Computed values

α-cristobalite SiO₂(101) with 4.9 Q3 silanols (single Si-OH) per nm², reaction O-SiH(NMe2)2* → O-SiH2(NMe2)* + MeN=CH2 (β-hydride elimination; following O-H* + SiH(NMe2)3 → O-SiH(NMe2)2* + HNMe2; the grafted Si is bonded to one O of the surface), 1.63 nm² simulation cell | RPBE//r²SCAN+rVV10 (remark: not checked against measurements) | energy change of reaction, final state = separated products 1.46 eV | reaction energy to the separated products at the best site found 1.26 eV | ΔEr to the adsorbed product state, prior to desorption 1.27 eV | E_des (product) 0.19 eV